When interstitial O at the Σ5 (210)[001] symmetric tilt grain boundary in diamond-cubic Si (charge 0, one solute atom per 0.99 nm²) is calculated with r2SCAN (remark: not checked against measurements), the segregation energy from an interstitial site in bulk Si (negative if bound) (most stable site) is -0.82 eV.